Formula & Space group & System & Theory & Remark & Result \\
\hline
otherwise H-covered Si(001)-2×1 & - & reaction B2H6(g) → BH3* + BH3(g) (dissociative adsorption; one BH3 stays on the Ga atom) at the two atoms of one dimer (bare Si and bare Ga), 2.36 nm² cell & rev-vdW-DF2//r2SCAN+rVV10 & not checked against measurements & adsorption energy prior to reaction, negative for binding -0.34 eV; reaction energy from separated reactants to separated products 0.41 eV \\
a-InGaZnO (In:Ga:Zn = 5:1:3) & - & O atom (bonded to 2 In and 2 Zn at 2.03 to 2.37 Å), defect-free, quenched sample 1 & LAK on r2SCAN geometries & such values missed their lab check; a learned potential made the glass; the sign means little, as η is near 1 & ¹⁷O quadrupole coupling C_Q (eQV_zz/h) -2.69 MHz \\
α-cristobalite SiO2(101) with 4.9 single silanols per nm² & - & Si atom (in C4H12NOSi; bonded to H, O and N, and to O of the surface) of the adsorbed product of the step O-SiH2(NEt2)* + N2O → O-SiH(NEt2)(OH)* + N2 (earlier: SiH2(NEt2)2 binds at O-H and loses NEt2 as HNEt2), coverage 0.61 per nm² & PBEsol ΔSCF on r2SCAN+rVV10 geometries & its lab check passed, but had no case like this; the product may have lower forms & Si 2p3/2 XPS binding energy referred to the vacuum level of the surface before adsorption and calibrated to a single measured peak 107.42 eV; Si 2p3/2 CLS relative to the substrate component -0.98 eV \\
Ru$_{2}$Si & Pnma, orthorhombic & free-standing (100) nanofilm (thickness 0.44 nm), 10 atomic layers, both faces Ru-terminated and cut 0.18 Å above the next Si layer, 300 K, current along [010] & PBEsol + non-self-consistent spin-orbit coupling on rescaled r2SCAN geometries & not checked against measurements; functionals differ widely on its moments & ballistic conductance per unit width for a Fermi level shift of -0.2 eV 5.36 G₀/nm; ballistic conductance per unit width for a Fermi level shift of -0.1 eV 5.04 G₀/nm; ballistic conductance per unit width for a Fermi level shift of +0.1 eV 4.31 G₀/nm; ballistic conductance per unit width for a Fermi level shift of +0.2 eV 3.38 G₀/nm \\
gas-phase reaction AlH2(CH3O) → AlH2 + CH3O & - & - & PBE0-D3(BJ) & not checked against measurements & heat of reaction, ΔH, at 298 K 452.3 kJ/mol; ΔS$_{rxn}$ (298 K, 1 bar) 152 J/(mol K) \\
reaction HCOOH* + O* → HCOO* + OH* on Ru(0001) precovered with 11.8 O per nm² & - & 1.02 nm² cell & optB88-vdW//rev-vdW-DF2 & the same calculation in rev-vdW-DF2 missed its lab check on clean surfaces' barriers & transition-state energy relative to the separately adsorbed reactants 0.64 eV; reverse activation barrier from the separately adsorbed products 0.78 eV; transition-state energy relative to that on the clean surface, both referenced to the gas phase 1.58 eV \\
gas-phase reaction Mo(CO)5(py) → Mo(CO)5 + pyridine & - & py: pyridine & a collision-limit estimate on ωB97M(2)//PBE0-D3(BJ) & not checked against measurements & log10 of the upper-bound first-order rate constant (s⁻¹) in the high-pressure limit at 200 °C 2.6; log10 of the upper-bound first-order rate constant (s⁻¹) in the high-pressure limit at 300 °C 5.4; log10 of the upper-bound first-order rate constant (s⁻¹) in the high-pressure limit at 400 °C 7.4 \\
fluorinated hexagonal wurtzite (P6_3mc) ZnO(10$\bar{1}$0) with 11.9 F/nm² & - & reaction Zn(NMe3)2* + 2 F* → Zn vacancy + ZnF2(NMe3)2(g) at a top Zn atom (originally bonded to 4 F and 1 O), 1.34 nm² cell & rev-vdW-DF2//r2SCAN+rVV10 & not checked against measurements; a state may be metastable; the surface is metastable, as it has a lower form & desorption energy of the etching product 2.42 eV \\